Simulation summary

cyclo[C(CC)CHCHC(CH)CHCH]_ad + O_ad → cyclo[C(C)CHCHC(CC)CHCH]_ad + OH_ad on the (0001) surface of Ru by harmonic transition-state theory on r2SCAN+rVV10//rev-vdW-DF2 (remark: the same calculation in rev-vdW-DF2 missed its lab check on barriers) => log10 of the forward rate constant in s⁻¹ at 200 °C, per site at unit coverages -3.0, log10 of the forward rate constant in s⁻¹ at 300 °C, per site at unit coverages -0.2, log10 of the forward rate constant in s⁻¹ at 400 °C, per site at unit coverages 1.9, log10 of the reverse reaction rate per site in s⁻¹ at unit coverages and 300 °C 4.4